Computed values

Calculations on an In atom (in C4H12InN2; bonded to 2 N, and to 2 O of the surface) of the adsorbed product of the step O-H* + In(NMe2)3 → O-In(NMe2)2* + HNMe2 on ZnO(0001) (wurtzite, hydroxylated, 5.6 bridging OH/nm²) (surface coverage 0.92 nm⁻²) with PBEsol ΔSCF on r2SCAN+rVV10 geometries (remark: not checked against measurements; the slab has an unscreened polarization field; the product may have lower forms) yield a core-level In 3d5/2 binding-energy shift (relative to In bonded to 3 N in gaseous In(NMe2)3) of -3.00 eV. Calculations on W diffusion along the Ir(111)/Ti-terminated TiN(111) coincidence interface (commensurate 16:13 interface supercell, rotated 13.9°, TiN strained 0.8%/0.8%) with r²SCAN (remark: this method missed its lab check; an idealized interface; metastable, as the host can rebuild around the defect) yield a migration barrier of the W_Ir–V_Ir complex in the [$\bar{1}$01] direction of 3.16 eV and a migration barrier of the W_Ir–V_Ir complex in the [1$\bar{2}$1] direction of 3.16 eV.